Computed values

| Compound | Symmetry | Case | Functional | Formation energy from the elements [eV atom⁻¹] | experiment |
|---|---|---|---|---|---|
| Ba₂₄Pt₃Ti₂₀SiO₇₂ | P3m1, trigonal | - | r2SCAN meta-GGA | -3.18 | - |
| pyrite-type ZnSe2 | Pa-3 | - | r2SCANh | -0.47 | - |
| LiNiRuSi | F4̄3m, cubic | - | r2SCAN meta-GGA | -0.51 | - |
| YNiCu | Cmcm, orthorhombic | - | r2SCAN meta-GGA | -0.29 | - |
| La4YTe7 | Cm | - | r2SCAN+rVV10 | -1.81 | - |
| Zn₃O(SO₄)₂ | Cmcm, orthorhombic | - | HSE06 hybrid DFT | -1.52 | Zn3O(SO4)2 (phase not stated): formation enthalpy = -2320.4 kJ/mol (298 K) |
| HgZn₁₅Ta₈N₂₄ | P1, triclinic | - | r2SCANh | -0.65 | - |
| perovskite CaOsO₃ | - | - | r2SCAN meta-GGA | -1.96 | - |
| benitoite-type KCaP₃O₉ | - | - | r2SCAN meta-GGA | -2.63 | - |
| Sc₁₅SnGe₃₂ | Cm, monoclinic | - | r2SCAN meta-GGA | -0.49 | - |
| SrSc₂O | R3̄m, rhombohedral | - | r2SCAN meta-GGA | -1.27 | - |
| Rh₃SnTe₅ | P2/m, monoclinic | - | r2SCAN meta-GGA | -0.49 | - |
| Hf₃Cu₄Si₂ | P6̄2m, hexagonal | - | r2SCAN meta-GGA | -0.53 | - |
| La₁₆Ir₁₆Si₈S | P1, triclinic | nonmagnetic calculation | r2SCAN meta-GGA | -0.93 | - |
| Zr₂V₂C₃ | C2/m, monoclinic | - | DFT (PBEsol) | -0.77 | - |
| Fe₆CoSi | P4/mmm, tetragonal | - | r2SCAN meta-GGA | -0.15 | - |
| Cs₂AsTe₃ | P2₁/c, monoclinic | - | r2SCAN+rVV10 | -0.77 | - |
| CaAuBi | P63mc | - | r2SCAN+rVV10 | -0.76 | - |
| Cs4Sc3GaP8S28 | C2 | - | HSEsol | -0.90 | - |
| maslovite (BiPtTe) | - | - | r2SCAN+rVV10 | -0.37 | - |
| SrY₂F₈ | C2/m, monoclinic | - | r2SCAN meta-GGA | -4.41 | - |
| NaRh₂O₄ | Pnma, orthorhombic | - | r2SCAN meta-GGA | -1.21 | - |
| Na₂VO₃ | Pnma, orthorhombic | - | r2SCAN+rVV10 | -2.36 | - |
| Sc₂Si₃ | P1̄, triclinic | - | r2SCAN meta-GGA | -0.62 | - |
| Y₂MnFeO₆ | P2₁/c, monoclinic | - | r2SCAN meta-GGA | -2.91 | - |
| HgSi29N40 | Pm | - | r2SCAN meta-GGA | -1.14 | - |
| RbCa2As5 | Cmc21 | - | r2SCAN+rVV10 | -0.77 | - |
| Zr₃O₂ | R3̄c, rhombohedral | - | r2SCAN meta-GGA | -2.29 | - |
| Fe3Zn2 | P-1 | - | r2SCAN meta-GGA | 0.03 | - |
| KSrVO₄ | Pnma, orthorhombic | - | r2SCAN meta-GGA | -2.88 | - |
| Li₄Ag₃ | Immm, orthorhombic | - | r2SCAN meta-GGA | -0.15 | - |
| Ga3AlO6 | R-3 | - | r2SCAN+rVV10 | -2.40 | - |